Calculated properties

Q: What does DFT-HSE06 give for a Ge substitutional on Ga (Ge_Ga) in Ga6Ta10C (P-31m, #162) (1 of 12 replaced)?
A: The density of states within about 0.4 eV of the Fermi level is 0.341 states/eV per atom.